Simulation summary

| crystal | space group | case | method | remark | result |
|---|---|---|---|---|---|
| MoTiS2Te2 | P-6m2 | Sb_Te, 1/8 substitution | DFT-LDA | - | electronic density of states near the Fermi level (within about 0.4 eV) 0.621 states/eV per atom; total magnetization of the cell 0.000 μB; largest local spin magnetic moment μ_spin 0.000 μB |
| W3NbS4Se4 | Pm | neutral S_W (site 1 of 3), supercell size: 24 atoms | TPSS | - | electronic density of states near the Fermi level (within about 0.4 eV) 0.384 states/eV per atom |
| rutile iridium dioxide | - | Ga_Ir, 1/8 substitution | vdW-DF-C09 | - | electronic density of states near the Fermi level (within about 0.4 eV) 0.447 states/eV per atom |
| Si5C | P-6m2 | Sn substituting for Si (site 3 of 5), 1 in 30 | GFN1-xTB (tight binding) | - | electronic density of states near the Fermi level (within about 0.4 eV) 0.152 states/eV per atom |
| GeSi5C5Sn | P3m1 | Ga_Si (site 1 of 5), 1/15 substitution | GFN1-xTB (tight binding) | - | electronic density of states near the Fermi level (within about 0.4 eV) 0.035 states/eV per atom |
| hexagonal ReB2 | P63/mmc | - | r2SCAN meta-GGA | - | electronic density of states near the Fermi level (within about 0.4 eV) 0.200 states/eV per atom |
| pyrite-type NiS2 | Pa-3 | - | DFT (PBEsol) | - | electronic density of states near the Fermi level (within about 0.4 eV) 0.703 states/eV per atom |
| Nb3TaAs2P2 | Pmm2 | Si_As (next to 4 Nb and 2 Ta), with 12.5% silicon | DFT (PBE) | - | electronic density of states near the Fermi level (within about 0.4 eV) 0.282 states/eV per atom |
| CuSnO2 | P4mm | - | PBE+rVV10L | doubtful | electronic density of states near the Fermi level (within about 0.4 eV) 0.413 states/eV per atom |
| RuMo | P-6m2 | - | DFT (PBE) | - | electronic density of states near the Fermi level (within about 0.4 eV) 0.936 states/eV per atom |
| IrRh3 | Pmm2 | - | DFT (PBE) | doubtful | electronic density of states near the Fermi level (within about 0.4 eV) 1.599 states/eV per atom |
| Au2InGa2 | P63/mmc | - | DFT (PBEsol) | - | electronic density of states near the Fermi level (within about 0.4 eV) 0.336 states/eV per atom |